Mo₄SeTe₇ (space group Pm)
functional: rev-vdW-DF2
a-axis lattice constant: 6.066 Å
b: 3.505 Å
c-axis length: 13.98 Å

Cd₄ZnS₃Se₂ (space group Cm), substitutional P on the S site (site 1 of 3), site fraction 1/9
functional: DFT-r2SCAN
a-axis lattice constant: 7.161 Å
b: 4.137 Å
c-axis length: 17.41 Å
doped-site bond distance d_avg, averaged over the 4 nearest neighbours: 2.495 Å
ΔV/V (per-atom volumes): -0.160 %